GaCoSc2 in P4/mmm by PBEsol+DMFT -> maximum dynamically screened moment of a d shell in the paramagnetic state 0.536 μB, maximum instantaneous local moment of a d shell 1.526 μB, m*/m_band 1.744
VTaSi2As2 in P4mm by PBEsol+DMFT -> maximum dynamically screened moment of a d shell in the paramagnetic state 0.080 μB, maximum instantaneous local moment of a d shell 1.799 μB, m*/m_band 1.099
Co2Ca2SiN in Immm by PBEsol+DMFT -> maximum dynamically screened moment of a d shell in the paramagnetic state 0.208 μB, maximum instantaneous local moment of a d shell 1.408 μB, m*/m_band 1.419
ScCu7O12 in Im-3 by PBEsol+DMFT -> maximum dynamically screened moment of a d shell in the paramagnetic state 0.155 μB, maximum instantaneous local moment of a d shell 0.994 μB, m*/m_band 1.357
CoAsS in Pmn21 by PBEsol+DMFT -> maximum dynamically screened moment of a d shell in the paramagnetic state 0.000 μB, maximum instantaneous local moment of a d shell 1.322 μB
TiHf2O in Cc, on the lattice of Hf2ZrO by PBEsol+DMFT -> maximum dynamically screened moment of a d shell in the paramagnetic state 0.148 μB, maximum instantaneous local moment of a d shell 1.613 μB, m*/m_band 1.138
MoMn2AlB4 in Pmmm by PBEsol+DMFT -> maximum dynamically screened moment of a d shell in the paramagnetic state 1.097 μB, maximum instantaneous local moment of a d shell 2.158 μB, m*/m_band 2.613
CoIrSi in P4/nmm by PBEsol+DMFT -> maximum dynamically screened moment of a d shell in the paramagnetic state 0.311 μB, maximum instantaneous local moment of a d shell 1.410 μB, m*/m_band 1.321
MnCo3 in P-6m2, on the lattice of Co3Pt by PBEsol+DMFT -> maximum dynamically screened moment of a d shell in the paramagnetic state 2.941 μB, maximum instantaneous local moment of a d shell 3.303 μB
NiSc2In in P4/mmm by PBEsol+DMFT -> maximum dynamically screened moment of a d shell in the paramagnetic state 0.077 μB, maximum instantaneous local moment of a d shell 1.010 μB, m*/m_band 1.108
AlW5Ti6 in Immm, +3% uniaxial strain along [100], other dimensions held by PBEsol+DMFT -> maximum dynamically screened moment of a d shell in the paramagnetic state 0.122 μB, maximum instantaneous local moment of a d shell 1.599 μB, m*/m_band 1.070
Nb2Hf2C3 in C2/m by PBEsol+DMFT -> maximum dynamically screened moment of a d shell in the paramagnetic state 0.030 μB, maximum instantaneous local moment of a d shell 1.670 μB, m*/m_band 1.052
GaPd2Zr in Fm-3m by PBEsol+DMFT -> maximum dynamically screened moment of a d shell in the paramagnetic state 0.000 μB, maximum instantaneous local moment of a d shell 0.789 μB, m*/m_band 1.018
Pd6FeMg in I4mm by PBEsol+DMFT -> maximum dynamically screened moment of a d shell in the paramagnetic state 3.061 μB, maximum instantaneous local moment of a d shell 3.162 μB
PdPt7 in Fm-3m, at 6 GPa by PBEsol+DMFT -> maximum dynamically screened moment of a d shell in the paramagnetic state 0.097 μB, maximum instantaneous local moment of a d shell 0.756 μB, m*/m_band 1.018
full-Heusler AlCo2Mn, +1.6% biaxial strain in the (110) plane by PBEsol+DMFT -> maximum dynamically screened moment of a d shell in the paramagnetic state 3.228 μB, maximum instantaneous local moment of a d shell 3.453 μB
ordered WVS2.5Te1.5 in Pm, -2.25% biaxial strain in the (100) plane, other dimensions held by PBEsol+DMFT -> maximum dynamically screened moment of a d shell in the paramagnetic state 0.423 μB, maximum instantaneous local moment of a d shell 1.874 μB, m*/m_band 1.244
Fe3B in I-42m, -2.4% biaxial strain in the (100) plane by PBEsol+DMFT -> maximum dynamically screened moment of a d shell in the paramagnetic state 0.930 μB, maximum instantaneous local moment of a d shell 1.965 μB, m*/m_band 2.072
Ta3NbW2C3 in P3m1, P3m1 order with 0% unlike pairs by PBEsol+DMFT -> maximum dynamically screened moment of a d shell in the paramagnetic state 0.067 μB, maximum instantaneous local moment of a d shell 1.680 μB, m*/m_band 1.013
Mn3Ge in P63/mmc, +2.4% uniaxial strain along [1-100] by PBEsol+DMFT -> maximum dynamically screened moment of a d shell in the paramagnetic state 1.652 μB, maximum instantaneous local moment of a d shell 2.483 μB
BaNbP2 in R-3m by PBEsol+DMFT -> maximum dynamically screened moment of a d shell in the paramagnetic state 0.225 μB, maximum instantaneous local moment of a d shell 1.728 μB, m*/m_band 1.141
V4AuAsO2 in P-6m2, on the lattice of Ti4AuAsO2 by PBEsol+DMFT -> maximum dynamically screened moment of a d shell in the paramagnetic state 0.899 μB, maximum instantaneous local moment of a d shell 2.091 μB, m*/m_band 1.841
Nb2C in P-3m1, +1% biaxial strain in the (11-20) plane by PBEsol+DMFT -> maximum dynamically screened moment of a d shell in the paramagnetic state 0.051 μB, maximum instantaneous local moment of a d shell 1.683 μB, m*/m_band 1.080
Rh3Cu5 in I-4m2 by PBEsol+DMFT -> maximum dynamically screened moment of a d shell in the paramagnetic state 0.195 μB, maximum instantaneous local moment of a d shell 1.231 μB, m*/m_band 1.192
Fe3Cr5Mn3Si5 in R3m, -3% biaxial strain in the (0001) plane by PBEsol+DMFT -> maximum dynamically screened moment of a d shell in the paramagnetic state 2.132 μB, maximum instantaneous local moment of a d shell 2.681 μB
SnMnNa2Se4 in I-4, -2.4% uniaxial strain along [001] by PBEsol+DMFT -> maximum dynamically screened moment of a d shell in the paramagnetic state 4.738 μB, maximum instantaneous local moment of a d shell 4.766 μB
Ni7Mn in Im-3m by PBEsol+DMFT -> maximum dynamically screened moment of a d shell in the paramagnetic state 3.556 μB, maximum instantaneous local moment of a d shell 3.704 μB
alpha-MoNiO4, +0.8% biaxial strain in the (001) plane by PBEsol+DMFT -> maximum dynamically screened moment of a d shell in the paramagnetic state 1.847 μB, maximum instantaneous local moment of a d shell 1.897 μB
NiPtMoV in Pmmm by PBEsol+DMFT -> maximum dynamically screened moment of a d shell in the paramagnetic state 0.212 μB, maximum instantaneous local moment of a d shell 1.858 μB, m*/m_band 1.264
NiFe3Cu4 in P-4m2 by PBEsol+DMFT -> maximum dynamically screened moment of a d shell in the paramagnetic state 2.258 μB, maximum instantaneous local moment of a d shell 2.558 μB
W2NiPt in Pmmm by PBEsol+DMFT -> maximum dynamically screened moment of a d shell in the paramagnetic state 0.123 μB, maximum instantaneous local moment of a d shell 1.061 μB, m*/m_band 1.159
ReVSn2S8 in Imm2 by PBEsol+DMFT -> maximum dynamically screened moment of a d shell in the paramagnetic state 0.267 μB, maximum instantaneous local moment of a d shell 1.859 μB, m*/m_band 1.273